| Crystal | Space group | Theory | Electrons per atom (filled shells, Eu 5d) | Band centre from the Fermi level (filled shells, Eu 5d) [eV] | Electrons per atom (filled shells, Eu 4f) | Band centre from the Fermi level (filled shells, Eu 4f) [eV] | Electrons per atom (filled shells, Mo 4d) | Band centre from the Fermi level (filled shells, Mo 4d) [eV] |
|---|---|---|---|---|---|---|---|---|
| tetragonal EuMo2Ge2N | P4/mmm | DFT-r2SCAN | 1.7 | -3.80 | 6.8 | -0.52 | 5.0 | -2.99 |